Q: What does the study of adsorption in HSE06+D4 (starting from r²SCAN+rVV10's structures) give for the (110) surface of Ba4BiAsO (space group I4mm)?
A: The E_ads of CO (HSE06+D4) is -1.31 eV.

Q: What does the study of adsorption in HSE06+D4 (starting from r²SCAN+rVV10's structures) give for the (12-2) surface of CsPI3 (space group P21/c)?
A: The E_ads of CO (HSE06+D4) is -0.25 eV.

Q: What does the study of adsorption in HSE06+D4 (starting from r²SCAN+rVV10's structures) give for the (10-2) surface of AgHC2O2 (space group P21/c)?
A: The E_ads of CO (HSE06+D4) is -0.53 eV.

Q: What does the study of adsorption in HSE06+D4 (starting from r²SCAN's structures) give for the (011) surface plane of iridium silicide (Ir3Si4) (space group Pnma)?
A: The E_ads of CO (HSE06+D4) is -1.48 eV.

Task: estimate the the study of adsorption in HSE06+D4 (starting from r²SCAN+rVV10's structures) result for the (111) surface plane of Cs2SiCl6 (space group Fm-3m).
Answer: E_ads of CO (HSE06+D4) -0.16 eV

Q: What does the study of adsorption in HSE06+D4 (starting from r²SCAN's structures) give for the (102) surface of chalcopyrite CuBSe2 (space group I-42d)?
A: The E_ads of CO (HSE06+D4) is -0.81 eV.

Task: estimate the the study of adsorption in HSE06+D4 (starting from r²SCAN's structures) result for the (01-11) surface plane of intermetallic Pt2Ga3 (space group P-3m1).
Answer: E_ads of CO (HSE06+D4) -0.98 eV

Task: estimate the the study of adsorption in HSE06+D4 (starting from r²SCAN+rVV10's structures) result for the (11-20) surface plane of HoSbTe3 (space group R3m).
Answer: E_ads of CO (HSE06+D4) -0.73 eV

Task: estimate the the study of adsorption in HSE06+D4 (starting from r²SCAN+rVV10's structures) result for the (0001) surface plane of yttrium bismuth telluride (YBiTe3) (space group R-3m) (slab: large).
Answer: E_ads of CO (HSE06+D4) -0.13 eV

Task: estimate the the study of adsorption in HSE06+D4 (starting from r²SCAN's structures) result for the (010) surface plane of SrAg2GeS4 (space group I222).
Answer: E_ads of CO (HSE06+D4) -0.39 eV

Q: What does the study of adsorption in HSE06+D4 (starting from r²SCAN+rVV10's structures) give for the (001) surface of stibnite Sb2S3 (space group Pnma) (slab: large)?
A: The E_ads of CO (HSE06+D4) is -0.14 eV.

Task: estimate the the study of adsorption in HSE06+D4 (starting from r²SCAN's structures) result for the (10-14) surface plane of Sc2SiTe (space group R-3m).
Answer: E_ads of CO (HSE06+D4) -0.95 eV

Q: What does the study of adsorption in HSE06+D4 (starting from r²SCAN's structures) give for the (121) surface plane of copper indium telluride (CuIn5Te8) (space group C2) (slab: large)?
A: The E_ads of CO (HSE06+D4) is -0.77 eV.

Q: What does the study of adsorption in HSE06+D4 (starting from r²SCAN+rVV10's structures) give for the (11-20) surface plane of cesium lead chloride (Cs4PbCl6) (space group R-3c)?
A: The E_ads of CO (HSE06+D4) is -0.19 eV.

Task: estimate the the study of adsorption in HSE06+D4 (starting from r²SCAN+rVV10's structures) result for the (10-1) surface plane of lithium gadolinium bromide (Li3GdBr6) (space group C2).
Answer: E_ads of CO (HSE06+D4) -0.438 eV

Q: What does the study of adsorption in HSE06+D4 (starting from r²SCAN's structures) give for the (010) surface plane of intermetallic TiMo (space group Cmmm)?
A: The E_ads of CO (HSE06+D4) is -3.08 eV.

Task: estimate the the study of adsorption in HSE06+D4 (starting from r²SCAN's structures) result for the (010) surface of Sr5Rh14B10 (space group Fmmm).
Answer: E_ads of CO (HSE06+D4) -3.059 eV

Task: estimate the the study of adsorption in HSE06+D4 (starting from r²SCAN+rVV10's structures) result for the (211) surface plane of cubic cesium cadmium tribromide.
Answer: E_ads of CO (HSE06+D4) -0.21 eV

Q: What does the study of adsorption in HSE06+D4 (starting from r²SCAN's structures) give for the (110) surface plane of chalcopyrite zinc tin diphosphide?
A: The E_ads of CO (HSE06+D4) is -0.70 eV.

Task: estimate the the study of adsorption in HSE06+D4 (starting from r²SCAN+rVV10's structures) result for the (110) surface plane of sodium gallium telluride (NaGaTe2) (space group I4/mcm).
Answer: E_ads of CO (HSE06+D4) -0.22 eV